{"compound": "molybdenum germanide (MoGe2)", "space_group": "P6222", "system": "(0001) slab, 11.2 Å film", "method": "r2SCAN", "workfunction [eV]": 4.31}
{"compound": "Ti-Cu-Al compound Ti2CuAl", "space_group": "P3m1", "system": "neutral point defect V_Al (next to 6 Al, 3 Cu and 3 Ti), 32-atom cell", "method": "r2SCAN", "electronic density of states near the Fermi level (within about 0.4 eV) [states/eV per atom]": 0.912}
{"compound": "hafnium antimonide (HfSb2)", "space_group": "I4/mcm", "method": "sX-LDA", "calculated band gap [eV]": 0.00}
{"compound": "Ag12Sn2BiSb", "space_group": "I4/mmm", "method": "PBEsol", "volume per atom [Å³/atom]": 18.6}
{"compound": "Ta-Nb-Cr compound Ta3NbCr3", "space_group": "P-6m2", "method": "PBEsol", "electronic density of states near the Fermi level (within about 0.4 eV) [states/eV per atom]": 0.877, "enthalpy of mixing ΔH_mix from the P6/mmm end members Ta4Cr3 and Nb4Cr3 [meV atom⁻¹]": 1.666}
{"compound": "ordered Sr0.25Ca0.75Ag", "space_group": "Pmm2", "system": "neutral point defect Sr_Ca (site 3 of 3), 32-atom cell", "method": "r2SCAN+SOC", "electronic density of states near the Fermi level (within about 0.4 eV) [states/eV per atom]": 0.534}
{"compound": "titanium vanadium arsenide (TiVAs)", "space_group": "P4/nmm", "method": "vdW-DF2", "electronic density of states near the Fermi level (within about 0.2 eV) [states/eV per atom]": 0.816}
{"compound": "FeCo4Ni8", "space_group": "C2/m", "system": "(100) surface, 7.8 Å film", "method": "PBEsol", "surface energy [J m-2]": 2.97}
{"compound": "Ag-Cu compound AgCu6", "space_group": "Immm", "system": "(110) slab, 4.2 Å film", "method": "PBEsol", "surface energy [J m-2]": 1.48}
{"compound": "lithium nitride (LiN3)", "space_group": "R-3m", "system": "(11-20) slab, 4.9 Å film", "method": "GW (G0W0@r2SCAN)", "remark": "doubtful", "calculated band gap [eV]": 8.26}
{"compound": "Ag2AuGaF6", "space_group": "C2/m", "system": "(010) surface, 12.8 Å film", "method": "PBEsol", "electron affinity [eV]": 5.10}
{"compound": "Ba3LaMg10Si6", "space_group": "I4mm", "method": "PBEsol", "electronic density of states near the Fermi level (within about 0.4 eV) [states/eV per atom]": 0.373, "enthalpy of mixing ΔH_mix from the P4mm end members La2Mg5Si3 and Ba2Mg5Si3 [meV atom⁻¹]": 19.77}
{"compound": "La2Ni4AgP3", "space_group": "P-4m2", "method": "optB88-vdW", "electronic density of states near the Fermi level (within about 0.4 eV) [states/eV per atom]": 0.564}
{"compound": "potassium chloride (KCl3)", "space_group": "P-1", "method": "PBEsol", "calculated band gap [eV]": 2.35}
{"compound": "MgHgTe2", "space_group": "I-42d", "system": "(110) surface, 11.4 Å film", "method": "PBEsol", "surface energy [J m-2]": 0.27}
{"compound": "CuRhSiS4", "space_group": "Imma", "system": "point defect Ir_Rh, 1 in 4", "method": "GW (G0W0@r2SCAN)", "calculated largest E_g near the Fermi energy [eV]": 1.632, "calculated energy gap between occupied and unoccupied states [eV]": 1.632}
{"compound": "Hf3InN2", "space_group": "P63/mmc", "method": "v2-sregTM", "electronic density of states near the Fermi level (within about 0.4 eV) [states/eV per atom]": 0.434}
{"compound": "strontium scandium arsenide (SrScAs)", "space_group": "P4/nmm", "system": "(100) slab, 6.4 Å film", "method": "HSE06", "remark": "doubtful", "calculated min. direct gap [eV]": 0.366}
{"compound": "stannite Cu2CdGeTe4", "system": "point defect Hg_Cu, 1 in 8", "method": "HSE06", "calculated largest E_g near the Fermi energy [eV]": 0.460, "calculated energy gap between occupied and unoccupied states [eV]": 0.000}
{"compound": "hafnium niobium carbide (Hf4NbC5)", "space_group": "I4/m", "system": "(100) slab, 3.6 Å film", "method": "r2SCAN", "electronic density of states near the Fermi level (within about 0.2 eV) [states/eV per atom]": 0.487}
{"compound": "MnFeAl4", "space_group": "P4/mmm", "method": "PBEsol", "elastic stiffness constant C13 [GPa]": 108.1, "elastic stiffness constant C33 [GPa]": 215.9, "elastic stiffness constant C44 [GPa]": 165.3, "maximum site-projected spin moment [μB]": 1.081, "Poisson's ratio (Hill)": 0.224, "polycrystalline longitudinal elastic wave velocity v_l [km/s]": 7.808}
{"compound": "Sr5Ge2Si", "space_group": "I4/mcm", "system": "neutral point defect N_i, 32-atom cell, from the pure elements", "method": "SG4", "remark": "doubtful: it includes the strain energy of another functional's geometry", "ΔE_f [eV]": -0.89}
{"compound": "TaW3Se8", "space_group": "Pmm2", "method": "r2SCAN+rVV10", "remark": "doubtful: it includes the strain energy of another functional's geometry", "formation energy per atom [eV atom⁻¹]": -0.68}
{"compound": "Ta-Nb compound Ta6Nb5", "space_group": "C2/m", "system": "neutral point defect Nb_Ta (site 1 of 3), 33-atom cell", "method": "HSE06", "electronic density of states near the Fermi level (within about 0.4 eV) [states/eV per atom]": 1.125}
{"compound": "CaCuBi", "space_group": "P4/nmm", "method": "SevenNet-l3i5 (machine-learned potential)", "volume per atom [Å³/atom]": 25.4}
{"compound": "Nb-Ir compound NbIr8", "space_group": "I4/mmm", "system": "neutral point defect V_Ir (next to 10 Ir and 2 Nb), 27-atom cell", "method": "PBEsol", "electronic density of states near the Fermi level (within about 0.4 eV) [states/eV per atom]": 0.960}
{"compound": "W-Al compound W3Al8", "system": "thin (100)-oriented layer, about 13 Å thick ({320} on the underlying tetragonal axes), with Co for the outermost Al", "method": "r2SCAN", "remark": "doubtful: the cell isn't fully relaxed", "workfunction [eV]": 4.30}
{"compound": "hafnium tantalum nitride (HfTaN)", "space_group": "P4/nmm", "system": "(100) slab, 4.9 Å film", "method": "PBEsol", "surface energy [J m-2]": 2.75}
{"compound": "Au9CuIn2", "space_group": "P4/mmm", "system": "neutral In-on-Au antisite (site 4 of 4), 24-atom cell", "method": "HSE06", "remark": "doubtful", "electronic density of states near the Fermi level (within about 0.4 eV) [states/eV per atom]": 0.284}
{"compound": "Mg2Ge3O8", "space_group": "P63mc", "method": "r2SCAN", "calculated largest E_g near the Fermi energy [eV]": 3.599, "calculated energy gap between occupied and unoccupied states [eV]": 3.599}
{"compound": "NbVW", "space_group": "Imma", "system": "neutral W vacancy, 36-atom cell, from the pure elements", "method": "optB88-vdW", "remark": "doubtful: it includes the strain energy of another functional's geometry", "ΔE_f [eV]": 3.27}
{"compound": "rhodium palladium germanide (RhPd3Ge4)", "space_group": "Pm", "system": "neutral point defect V_Ge (site 2 of 4), 32-atom cell", "method": "HSE06", "electronic density of states near the Fermi level (within about 0.4 eV) [states/eV per atom]": 0.266}